DFT results

When a Zn atom (bonded to 5 O; 3.95 Å from the defect) at an O vacancy holding one H (charge -1; as H on metal; the missing O was bonded to 1 In, 1 Ga and 2 Zn; nearest metals Ga at 1.7 Å, Zn at 2.0 Å, Zn at 2.4 Å, In at 3.1 Å and Ga at 3.2 Å) in amorphous InGaZnO₄ (a-InGaZnO₄) is calculated with r²SCAN (remark: not checked against measurements; a learned potential made the glass; it may ionize in a larger cell; metals trap two of the electrons, and in HSE06 such forms are almost never as stable as charge +1; without the cell's charged background, about 0.2 eV higher per unit of positive charge; with the core hole its sign may differ), the initial-state Zn 1s binding-energy shift (relative to its element's mean in the defect-free film) is -0.76 eV and the initial-state Zn 1s binding-energy shift (relative to the same atom without the defect) is -0.32 eV.